At the BEEF-vdW on rescaled rev-vdW-DF2 geometries level, the Ti_Al defect 2.2 Å beneath the Al/Ir-terminated (110) surface of IrAl (remark: the same calculation in rev-vdW-DF2 missed its lab check on pure metals) shows a substitution energy of Ti for Al relative to bulk Ti and bulk Al of -0.23 eV and a seg. energy (ref. like site at depth 4.4 Å, negative favors this site) of -0.28 eV.
According to BEEF-vdW on rescaled rev-vdW-DF2 geometries, one Br-for-Si substitution 2.5 Å deep in tetragonal WSi₂(112) with Si termination (remark: the same calculation in rev-vdW-DF2 missed its lab check on pure metals; metastable, as a structure with a displaced host atom lies lower) has a formation energy of substitutional Br on the Si site relative to HBr(g) − 1/2 H₂(g) and Si(s) of 4.27 eV and a seg. energy (ref. like site at depth 4.4 Å, negative favors this site) of -0.14 eV.
According to PBEsol on r2SCAN geometries, V-for-Ti substitution in amorphous Ti₄₂C₁₇N₄₁ (sample mean, one value per site) (remark: not checked against measurements; a learned potential made the glass) has a substitutional formation energy referenced to bulk V and bulk Ti of 1.07 eV.
At the BEEF-vdW on rescaled rev-vdW-DF2 geometries level, Ir_Si in CoSi₂(111) (Si termination, depth 4.5 Å) (remark: the same calculation in rev-vdW-DF2 missed its lab check on pure metals; the thin clean slab is slightly more stable with its upper planes slid) shows a substitution energy of Ir for Si relative to bulk Ir and bulk Si of 0.33 eV and a seg. energy (ref. like site at depth 6.1 Å, negative favors this site) of -0.03 eV.
According to rev-vdW-DF2, Ni in place of one Ru atom 2.3 Å below the stepped Ru(10-15) surface (remark: this method missed its lab check on pure metals) has a formation energy of substitutional Ni with respect to elemental solid Ru and ferromagnetic bulk Ni of 0.29 eV and a seg. energy (ref. like site at depth 3.9 Å, negative favors this site) of -0.07 eV.
According to rev-vdW-DF2, the Zn_Co defect 4.3 Å beneath the Co/Si-terminated (100) surface of CoSi (remark: this method missed its lab check on pure metals; the clean slab may be magnetic) has an E_sub (Zn from Zn(s), Co to FM Co(s)) of 2.05 eV.
At the RPBE on rescaled rev-vdW-DF2 geometries level, a single F dopant replacing a host atom 3.7 Å under the Cu(110) surface (remark: the same calculation in rev-vdW-DF2 missed its lab check on pure metals) shows a formation energy of substitutional F on the Cu site relative to HF(g) − 1/2 H₂(g) and Cu(s) of 2.08 eV.
According to rev-vdW-DF2, Ti in place of one Si atom in the top plane of the Si-terminated hexagonal MoSi2(10-11) surface (remark: this method missed its lab check on pure metals) has a substitution energy of Ti for Si relative to bulk Ti and bulk Si of 0.01 eV and a seg. energy (ref. like site at depth 4.5 Å, negative favors this site) of -0.48 eV.
According to r2SCAN+rVV10 on rescaled rev-vdW-DF2 geometries, Si in place of one Nb atom 3.3 Å below the Si-terminated NbSi2(10-12) surface (remark: the same calculation in rev-vdW-DF2 missed its lab check on pure metals) has a substitution energy of Si for Nb relative to bulk Si and bulk Nb of 3.88 eV and a seg. energy (ref. like site at depth 4.1 Å, negative favors this site) of -0.55 eV.
At the RPBE on rescaled rev-vdW-DF2 geometries level, the Hf_Al defect 4.9 Å beneath the Al/Sc-terminated (111) surface of Al₃Sc (remark: the same calculation in rev-vdW-DF2 missed its lab check on pure metals) shows a substitution energy of Hf for Al relative to bulk Hf and bulk Al of 1.12 eV.
According to r2SCAN+rVV10 on rescaled rev-vdW-DF2 geometries, C in place of one N atom in the top plane of the N-terminated ε-TaN(10-11) surface (remark: the same calculation in rev-vdW-DF2 missed its lab check on pure metals) has a substitution energy (C taken from gaseous CH4 minus 2 H2, N returned to gaseous NH3 minus 3/2 H2) of 2.86 eV.
According to RPBE on r2SCAN geometries, substitutional copper on an titanium site in a-Ti₃₈B₂₅N₃₇ (sample mean, one value per site) (remark: not checked against measurements; a learned potential made the glass) has a substitutional formation energy referenced to bulk Cu and bulk Ti of 2.84 eV.
At the r2SCAN+rVV10 on rescaled rev-vdW-DF2 geometries level, a single Ru dopant replacing a host atom 1.8 Å under the Ir(100) surface (remark: the same calculation in rev-vdW-DF2 missed its lab check on pure metals; the real surface reconstructs, unlike this one) shows a substitution energy of Ru for Ir relative to bulk Ru and bulk Ir of -0.23 eV and a seg. energy (ref. like site at depth 3.8 Å, negative favors this site) of -0.12 eV.
According to RPBE on rescaled rev-vdW-DF2 geometries, a single Mn dopant replacing a host atom 2.1 Å under the Mo(110) surface (remark: the same calculation in rev-vdW-DF2 missed its lab check on pure metals) has a substitutional defect formation energy E_f (μ_Mn from the isolated atom, μ_Mo from the elemental solid) of -2.84 eV and a seg. energy (ref. like site at depth 4.4 Å, negative favors this site) of -0.04 eV.
According to PBEsol on r2SCAN geometries, substitutional iridium on an tantalum site in a-Ta₄N (sample mean, one value per site) (remark: not checked against measurements; a learned potential made the glass) has a substitutional formation energy referenced to bulk Ir and bulk Ta of -0.03 eV.
At the r2SCAN+rVV10 on rescaled rev-vdW-DF2 geometries level, Rh in place of one Si atom 4.4 Å below the Si-terminated C54-TiSi2(111) surface (axes a < b < c) (remark: the same calculation in rev-vdW-DF2 missed its lab check on pure metals; the clean surface is partly reconstructed) shows a substitution energy of Rh for Si relative to bulk Rh and bulk Si of 0.48 eV.